Computed values

compound & case & theory & remark & ¹¹⁵In quadrupole coupling C_Q (eQV_zz/h) [MHz] & asymmetry parameter of the nuclear quadrupole interaction \\
\hline
amorphous InGaZnO4 quenched at 270 K/ps & In atom (bonded to 5 O; 3.78 Å from the defect) at an O vacancy holding two H (charge +2; as one H on metal and a hydroxyl; the missing O was bonded to 1 In, 1 Ga and 2 Zn; nearest metals Ga at 1.8 Å, Zn at 2.1 Å, In at 2.3 Å, Zn at 2.5 Å and Zn at 3.3 Å) & r2SCAN meta-GGA & such values missed their lab check, which had only other elements; a learned potential made the glass & -193 & 0.87 \\